formula & symmetry & case & theory & IP [eV] \\
\hline
Cs2TeCl4Br2 & #139 & (100)-oriented surface, 11.3 Å thick & DFT (r2SCAN) & 6.5 \\